LAK predicts that CaZnSiTe4 [#82] (remark: doubtful: the cell and its end members may not have kept one structure) has an energy relative to the composition-weighted average of Ca2SiTe4 and Zn2SiTe4 in their I-42m forms of -2.384 meV/atom.